Simulation summary

PBEsol run on Zr3Pt4Sb4 (I-42m) finished: bulk modulus K = 126 GPa